Simulation summary

A-type Gd<sub>2</sub>O<sub>3</sub>, (0001) surface plane, 11.9 Å thick film | MACE-MPA-0 (machine-learned potential) | surface energy σ 0.8 J/m²
rhombohedral As<sub>2</sub>CdSi (R3m, rhombohedral) | PBEsol | lattice parameter a 4.099 Å | unit-cell edge length c 20.28 Å | ρ<sub>calc</sub> 4.902 g/cm^3 | average distance from each atom to its closest neighbor 2.411 Å | shortest nearest-neighbor distance 2.287 Å [lab value: As2CdSi (chalcopyrite, I-42d): density 5.12 g/cm³ (from lattice constants)]
trigonal Ca<sub>2</sub>ClN (P-3m1, trigonal), sulfur-on-nitrogen substitution, substitution level 1/9 | PBE | ΔE<sub>sub</sub> -0.6 eV
Al5P4As (R3m), neutral P-on-Al antisite (site 2 of 5), 70-atom cell, from the pure elements | MACE-MPA-0+D3(BJ) (machine-learned potential) | defect formation energy 2.0 eV
monoclinic Ca<sub>2</sub>O<sub>6</sub>TiZr (C2/m, monoclinic) | SevenNet-l3i5 (machine-learned potential) (remark: doubtful: the cell and its end members may not have kept one structure) | energy of mixing ΔE<sub>mix</sub> (reference states: CaTiO<sub>3</sub> and CaZrO<sub>3</sub>, both in space group Imma) 11.65 meV/atom
rhombohedral CsGeBr3 (R3m), (11-20) surface, 8.0 Å film | PBE0@PBE | E<sub>vac</sub> − E<sub>VBM</sub> 6.7 eV
tetragonal Hf<sub>2</sub>N<sub>3</sub>Ti (I4/mmm, tetragonal), (001) surface plane, 20.2 Å thick film | PBE | surface energy σ 1.2 J/m²
GeSb2Se2Te2 (R3m) | rev-vdW-DF2 | V/N 28 Å³/atom